Simulation summary

Calculations on KCaCl3 (space group Cmcm) with r2SCAN+rVV10 yield an average atomic basin volume of potassium from Bader analysis of 20.6 Å3, an average atomic basin volume of calcium from Bader analysis of 13.0 Å3 and an average atomic basin volume of chlorine from Bader analysis of 33.6 Å3.
Calculations on Y2Mg3Pd4 (space group P-3m1) with DFT-r2SCAN yield an average atomic basin volume of yttrium from Bader analysis of 15.2 Å3, an average atomic basin volume of magnesium from Bader analysis of 7.3 Å3 and an average atomic basin volume of palladium from Bader analysis of 30.3 Å3.
Calculations on V12Ge3Sb (space group Pmmm) with DFT-r2SCAN yield an average atomic basin volume of vanadium from Bader analysis of 11.8 Å3, an average atomic basin volume of germanium from Bader analysis of 18.3 Å3 and an average atomic basin volume of antimony from Bader analysis of 22.0 Å3.
Calculations on MgNi3Sn2 (space group P6/mmm) with DFT-r2SCAN yield an average atomic basin volume of magnesium from Bader analysis of 7.6 Å3, an average atomic basin volume of nickel from Bader analysis of 16.5 Å3 and an average atomic basin volume of tin from Bader analysis of 21.6 Å3.
Calculations on Hf3ZrCo4 (space group R-3m) with DFT-r2SCAN yield an average atomic basin volume of hafnium from Bader analysis of 14.2 Å3, an average atomic basin volume of zirconium from Bader analysis of 14.0 Å3 and an average atomic basin volume of cobalt from Bader analysis of 17.9 Å3.
With r2SCAN+rVV10, we obtain for LaAu2Bi (space group P6_3/mmc) an average atomic basin volume of lanthanum from Bader analysis of 21.8 Å3, an average atomic basin volume of gold from Bader analysis of 24.6 Å3 and an average atomic basin volume of bismuth from Bader analysis of 28.7 Å3.
Calculations on C8H8INO (space group P2_1/c) with r2SCAN+rVV10 yield an average atomic basin volume of carbon from Bader analysis of 10.1 Å3, an average atomic basin volume of hydrogen from Bader analysis of 6.1 Å3, an average atomic basin volume of oxygen from Bader analysis of 17.6 Å3, an average atomic basin volume of nitrogen from Bader analysis of 13.5 Å3 and an average atomic basin volume of iodine from Bader analysis of 48.5 Å3.
Calculations on Ti5Rh4Zn (space group P4/mmm) with DFT-r2SCAN yield an average atomic basin volume of titanium from Bader analysis of 10.0 Å3, an average atomic basin volume of rhodium from Bader analysis of 20.2 Å3 and an average atomic basin volume of zinc from Bader analysis of 17.7 Å3.
Calculations on La2Pd4AlSn3 (space group P-4m2) with DFT-r2SCAN yield an average atomic basin volume of lanthanum from Bader analysis of 23.2 Å3, an average atomic basin volume of palladium from Bader analysis of 23.8 Å3, an average atomic basin volume of aluminum from Bader analysis of 11.9 Å3 and an average atomic basin volume of tin from Bader analysis of 22.2 Å3.
With DFT-r2SCAN, we obtain for La2ScHfAs4 (space group P2/m) an average atomic basin volume of lanthanum from Bader analysis of 22.2 Å3, an average atomic basin volume of scandium from Bader analysis of 11.6 Å3, an average atomic basin volume of hafnium from Bader analysis of 15.0 Å3 and an average atomic basin volume of arsenic from Bader analysis of 30.9 Å3.
Calculations on NaAg(BF4)2 (space group R-3) with DFT-r2SCAN yield an average atomic basin volume of sodium from Bader analysis of 8.5 Å3, an average atomic basin volume of silver from Bader analysis of 19.6 Å3, an average atomic basin volume of boron from Bader analysis of 1.0 Å3 and an average atomic basin volume of fluorine from Bader analysis of 13.3 Å3.
With DFT-r2SCAN, we obtain for Na4Mn3CrSe8 (space group R-3m) an average atomic basin volume of sodium from Bader analysis of 9.5 Å3, an average atomic basin volume of manganese from Bader analysis of 11.4 Å3, an average atomic basin volume of chromium from Bader analysis of 10.8 Å3 and an average atomic basin volume of selenium from Bader analysis of 32.1 Å3.
Calculations on Ir4PdIn5 (space group P4/mmm) with DFT-r2SCAN yield an average atomic basin volume of palladium from Bader analysis of 18.3 Å3, an average atomic basin volume of iridium from Bader analysis of 19.9 Å3 and an average atomic basin volume of indium from Bader analysis of 14.2 Å3.
Calculations on Zr2TiNi3PdAs4 (space group Pm) with DFT-r2SCAN yield an average atomic basin volume of zirconium from Bader analysis of 13.6 Å3, an average atomic basin volume of titanium from Bader analysis of 10.6 Å3, an average atomic basin volume of nickel from Bader analysis of 13.1 Å3, an average atomic basin volume of palladium from Bader analysis of 18.2 Å3 and an average atomic basin volume of arsenic from Bader analysis of 20.7 Å3.
Calculations on Sc3RhS6 (space group R-3) with DFT-r2SCAN yield an average atomic basin volume of scandium from Bader analysis of 10.0 Å3, an average atomic basin volume of rhodium from Bader analysis of 14.0 Å3 and an average atomic basin volume of sulfur from Bader analysis of 25.6 Å3.
Calculations on KNiAsF6 (space group P3) with r2SCAN+U yield an average atomic basin volume of potassium from Bader analysis of 20.3 Å3, an average atomic basin volume of nickel from Bader analysis of 9.4 Å3, an average atomic basin volume of arsenic from Bader analysis of 12.9 Å3 and an average atomic basin volume of fluorine from Bader analysis of 15.6 Å3.